First-principles data

Ag3Te2 [P-42_1m]; HSE03; average DOS within approximately ±0.2 eV of the Fermi level: 0.661 states/eV per atom
Y3Au4Ga2 [C2/m]; hybrid DFT (HSE06); average DOS within approximately ±0.2 eV of the Fermi level: 0.403 states/eV per atom
VRu3, film with its surfaces parallel to the (111) planes, ca. 9 Å thick, outermost ruthenium exchanged for zinc; DFT (PBEsol); average DOS within approximately ±0.2 eV of the Fermi level: 0.677 states/eV per atom
ZnAl [P4/nmm], (100) surface plane, 7.0 Å slab; optB88-vdW (remark: doubtful); average DOS within approximately ±0.2 eV of the Fermi level: 0.401 states/eV per atom
Mg2Y3Au3Zn [Amm2], (010) surface plane, 13.0 Å slab; DFT (PBEsol); average DOS within approximately ±0.2 eV of the Fermi level: 0.816 states/eV per atom
La2Rh2In [P4/mbm], (100) surface plane, 7.6 Å slab; HSE12; average DOS within approximately ±0.2 eV of the Fermi level: 0.318 states/eV per atom
Pd3Te2 [R32]; HISS; average DOS within approximately ±0.2 eV of the Fermi level: 0.280 states/eV per atom
CrIr5 [P4/mmm], (110) surface, 7.6 Å film; r2SCAN+rVV10; average DOS within approximately ±0.2 eV of the Fermi level: 1.213 states/eV per atom; spin polarization ratio near the Fermi energy: 10.19 %; maximum site-projected spin moment: 3.258 μ_B